We ran r2SCAN meta-GGA on orthorhombic Fe10Mo2Y in Immm, no. 71 and found that its unscreened plasma frequency is 2.47 eV, its rms electron group velocity at EF is 2.37 ×10⁵ m/s, its ρ·λ is 21.6 ×10⁻¹⁶ Ω m², its smallest intraband plasma frequency is 2.46 eV, its maximum plasma frequency is 2.48 eV and its figure of merit ρλ along the optimal transport axis is 20.7 ×10⁻¹⁶ Ω m².

We ran r2SCAN meta-GGA on monoclinic Mo9W3Ge4 in Pm, no. 6 and found that its unscreened plasma frequency is 5.48 eV, its rms electron group velocity at EF is 6.19 ×10⁵ m/s, its ρ·λ is 10.4 ×10⁻¹⁶ Ω m², its smallest intraband plasma frequency is 5.10 eV, its maximum plasma frequency is 5.77 eV and its figure of merit ρλ along the optimal transport axis is 9.36 ×10⁻¹⁶ Ω m².